Computed values

A (100)-oriented surface of NaCl-type CeN was studied in DFT (r2SCAN), where its work function Φ equals 1.48 eV.